Simulation summary

Q: What does r2SCAN+SOC give for the (101) surface of RhPt4Al5 [P4/m] (5.6 Å film)?
A: The density of electronic states g(E) within roughly 0.2 eV on either side of the Fermi level is 0.368 states/eV per atom.

Task: estimate the PBEsol result for the (10-10) surface of trigonal Cu2FeAlO4 [P-3m1] (12.2 Å film) (remark: doubtful: the run may have ended in a false, metastable or unconverged electronic or spin state).
Answer: density of electronic states g(E) within roughly 0.2 eV on either side of the Fermi level 0.281 states/eV per atom, spin polarization P close to the Fermi level -90.21 % and maximum site-projected spin moment 2.457 μ_B

Task: estimate the AM05 result for the (11-20) surface of Ti2GaC MAX phase (6.1 Å film).
Answer: density of electronic states g(E) within roughly 0.2 eV on either side of the Fermi level 0.726 states/eV per atom

Task: estimate the LDA result for Sr2AgZn [P4/mmm].
Answer: density of electronic states g(E) within roughly 0.2 eV on either side of the Fermi level 0.747 states/eV per atom and average Fermi velocity 5.265 10⁵ m/s

Q: What does PBEsol give for the (10-10) surface of trigonal PdNi5 [P-3m1] (8.8 Å film)?
A: The density of electronic states g(E) within roughly 0.2 eV on either side of the Fermi level is 1.640 states/eV per atom, the spin polarization P close to the Fermi level is -75.94 % and the maximum site-projected spin moment is 0.824 μ_B.

Q: What does HISS give for the (10-10) surface of hexagonal TiNb2C [P63/mmc] (13.3 Å film)?
A: The density of electronic states g(E) within roughly 0.2 eV on either side of the Fermi level is 0.560 states/eV per atom.

Q: What does HSE06 give for the (11-20) surface of rhombohedral MgSc2Hf [R-3m] (11.1 Å film)?
A: The density of electronic states g(E) within roughly 0.2 eV on either side of the Fermi level is 0.843 states/eV per atom.

Task: estimate the r2SCAN+rVV10 result for the (100) surface of monoclinic CoGe2 [C2/m] (14.4 Å film).
Answer: density of electronic states g(E) within roughly 0.2 eV on either side of the Fermi level 0.473 states/eV per atom

Q: What does PBEsol give for the (001) surface of tetragonal YZr4N4 [I4/m] (9.1 Å film)?
A: The density of electronic states g(E) within roughly 0.2 eV on either side of the Fermi level is 0.496 states/eV per atom.

Q: What does PBEsol give for Sc4Pd5Ag [P4/mmm]?
A: The density of electronic states g(E) within roughly 0.2 eV on either side of the Fermi level is 0.579 states/eV per atom.

Task: estimate the r2SCAN+D3(BJ)-ATM result for the (110) surface of tetragonal Sc4Zr5 [I4/mmm] (6.7 Å film).
Answer: density of electronic states g(E) within roughly 0.2 eV on either side of the Fermi level 1.769 states/eV per atom

Task: estimate the optPBE-vdW result for the (110) surface of orthorhombic Mg3PtPd [Cmcm] (8.8 Å film).
Answer: density of electronic states g(E) within roughly 0.2 eV on either side of the Fermi level 0.337 states/eV per atom